DFT results

compound  space group  functional  result
Rh4In3Li2NaF24  R-3  r2SCAN  density 4.87 g/cm³; energy above competing phases 39 meV/atom; cohesive energy 3.96 eV/atom
ZrSc2Ge5Se  Pmmn  r2SCAN  density 6.14 g/cm³; cohesive energy 4.74 eV/atom; states at Fermi level 0.302 per eV per atom
LiMgAl2  I4/mmm  r2SCAN  density 2.01 g/cm³; energy above competing phases 38 meV/atom; cohesive energy 2.68 eV/atom; states at Fermi level 0.31 per eV per atom
Rh16Sr5O32  P1  r2SCAN  density 6.99 g/cm³; energy above competing phases 22 meV/atom; cohesive energy 4.91 eV/atom; states at Fermi level 0.32 per eV per atom
Pt2In3Sn  Pn-3m  r2SCAN  density 10.79 g/cm³; energy above competing phases 0 meV/atom; cohesive energy 4.22 eV/atom; states at Fermi level 0.32 per eV per atom
Nb4O11  P1  r2SCAN  density 4.61 g/cm³; energy above competing phases 93 meV/atom; cohesive energy 6.40 eV/atom
Sc8Ti7N14  R-3m  r2SCAN  density 4.76 g/cm³; energy above competing phases 28 meV/atom; cohesive energy 6.57 eV/atom; states at Fermi level 0.34 per eV per atom
Bi3Li4SbSe8  R-3m  r2SCAN+rVV10  density 6.17 g/cm³; energy above competing phases 4 meV/atom; cohesive energy 3.19 eV/atom